First-principles data

We ran Boltzmann equation in the hybrid HSE06+D3 on tetradymite-type Sb₂Te₂Se (temperature: 300) and found that its average phonon linewidth-to-frequency ratio at 300 K from the Boltzmann transport equation with HSE06 is 2.49 % and its off-diagonal fraction κOD/κL at 300 K from phonon Boltzmann transport at the HSE06 level is 5.88 %.